tetragonal PrPtSi [I41md] | r2SCAN meta-GGA | modulus of rigidity (G) 43 GPa | modulus of elasticity 115 GPa